| Crystal | Space group | System | Functional | Remark | Result |
|---|---|---|---|---|---|
| CaMnPb2 | No. 119 | -1% biaxial strain in the (001) plane | PBE | - | density of states within about 0.2 eV of the Fermi energy 0.667 states/eV per atom; highest spin moment of any atom 3.669 μB; E_strain 0.931 meV/atom; average in-plane normal stress (+ tensile, − compressive) -0.673 GPa |
| Sr2AlSbO6 | No. 225 | at 10 GPa | PBE+D4 | - | calculated minimum direct energy gap 2.691 eV |
| InGa2BP4 | No. 156 | - | LDA | doubtful | density of states within about 0.2 eV of the Fermi energy 0.043 states/eV per atom |
| CsPbCl3 | No. 38 | - | r2SCAN | doubtful: it includes the strain energy of another functional's geometry | energy per atom referenced to the Pm-3m structure -9.79 meV/atom |
| Na2H2SbCl | Pm | - | PBE | - | shortest Na nearest-neighbour distance 2.347 angstrom; first-shell Na bond distance (max.) 3.221 angstrom |
| In3GaTe4 | I-42m | - | PBEsol | without LO-TO splitting | top zone-centre optical mode 198 cm^-1 |
| MoSe2 | - | nanosheet, -1.2% uniaxial strain in its plane, at right angles to a shortest lattice vector | GFN1-xTB (tight binding) | doubtful | directional harmonic mean hole mass ⟨1/mh*⟩⁻¹ 1.110 m_0 |
| 2H-AlP | - | at 0.5 GPa | r²SCAN+D3(BJ) | - | mean atomic volume 20 Å^3/atom |
| FeMn3Zn4 | No. 123 | - | PBE+rVV10L | - | density of states within about 0.2 eV of the Fermi energy 0.628 states/eV per atom; electron spin polarization in an energy window around EF -34.90 %; highest spin moment of any atom 2.836 μB |
| Co2Ni2Cu | No. 160 | -0.75% biaxial strain in the (0001) plane | PBEsol | - | density of states within about 0.2 eV of the Fermi energy 1.021 states/eV per atom; electron spin polarization in an energy window around EF -67.13 %; highest spin moment of any atom 1.575 μB |
| Pb2ZrGeO6 | No. 25 | - | PBE+D3(BJ) | - | conduction-band effective mass 0.76 m_0 |
| Ta4GeC3 | No. 215 | - | PET-OMAD-S (machine-learned potential) | - | mean atomic volume 16 Å^3/atom |
| NaMg14Nb | No. 187 | +1.5% biaxial strain in the (11-20) plane | PBEsol | - | mean atomic volume 22 Å^3/atom |
| TiNbC2 | No. 186 | - | LDA | - | density of states within about 0.2 eV of the Fermi energy 0.477 states/eV per atom |
| Mg3CdZn4O8 | No. 6 | -1% uniaxial strain along [001] | SevenNet-l3i5 (machine-learned potential) | - | mean atomic volume 13 Å^3/atom |
| Cu4Zn | P-6m2 | - | PBE | - | lattice parameter a 2.615 angstrom; unit-cell parameter c 21.01 angstrom; calculated density 8.527 g/cm^3; mean nearest-neighbour distance 2.577 angstrom; shortest Zn nearest-neighbour distance 2.615 angstrom; first-shell Zn bond distance (max.) 2.626 angstrom |